Ge6Si5Sn (space group P3m1) | PET-OMat-S (machine-learned potential) | VRH shear modulus G 42.79 GPa | E_VRH 105.4 GPa | second-order elastic constant C11 127.0 GPa | second-order elastic constant C12 37.80 GPa | second-order elastic constant C13 26.84 GPa | second-order elastic constant C33 152.0 GPa
F9LuSc2 (space group Cmmm) | HSE03 | computed band gap 8.6 eV
C6GeSi7 (space group Imm2), ε_[001] = +1.6%, uniaxial | DFT (LDA) | computed band gap 0.0 eV
Y2CuO4 (space group I4/mmm) | revTPSS (remark: doubtful: it includes the strain energy of another functional's geometry) | ΔH_f -2.7 eV/atom
Nb3S8W (space group P-6m2), +2% biaxial strain parallel to (0001), zero out-of-plane strain | DFT-r2SCAN (remark: doubtful) | electronic density of states near the Fermi level (within about 0.4 eV) 0.510 states/eV per atom
AlHfN3Ti3 (space group P-6m2) | DFT-r2SCAN | ΔH_f -1.6 eV/atom
Al3As2In2P3 (space group R3m), +2.4% (0001) biaxial strain | PET-OMAD-S (machine-learned potential) | V/N 24 Å^3/atom
MgGeN2 (space group R3m), +0.8% biaxial strain in the (0001) plane | WC | strain energy per atom 1.433 meV/atom | half-trace of the in-plane stress tensor (compression negative) 2.290 GPa
WMoO6, sheet | DFT-PBE (remark: doubtful) | ionization potential 8.0 eV
Au2HgSiTe4 (space group I-42m) | DFT-r2SCAN | V/N 31 Å^3/atom
CaCo2S4 (space group Fd-3m) | DFT-HSE06 | computed direct gap E_g,dir 2.158 eV
Ag2NiCrF7 (space group Imma) | DFT-r2SCAN | magnetic moment per atom 0.5 μB per atom